When Ag3Na2Br5 (No. 12) is calculated with MACE-MPA-0 (machine-learned potential) (remark: without LO-TO splitting), the maximum zone-center phonon frequency (no LO-TO splitting) is 152 cm⁻¹. We ran BEEF-vdW on Sn3InRh2 (No. 42) and found that its average volume per atom is 20.6 Å^3/atom. When AgCaBaNaBr6 (No. 146) is calculated with rev-vdW-DF2, the electron band mass is 0.35 mₑ. When InCu2Sr2 (No. 71) is calculated with r²SCAN, the average volume per atom is 25.5 Å^3/atom.